HSE06 run on As vacancy close to the interface between Al2O3 and the cation-terminated (001) surface of In0.5Ga0.5As, within the In0.5Ga0.5As layer, 7.9 Å from its lower (001) face (cation-terminated) adjoining Al2O3 at interface 2, first shell 2 Ga + 2 In (remark: one site in one model; one charge is only metastable; includes a wider rearrangement of the stack; this method missed its lab check) finished: transition level above valence band of In0.5Ga0.5As (-1/-2) = 1.12 eV, transition level below conduction band of In0.5Ga0.5As (-1/-2) = -0.60 eV, transition level above valence band of amorphous Al2O3 (-1/-2) = 3.01 eV, transition level below conduction band of amorphous Al2O3 (-1/-2) = 2.43 eV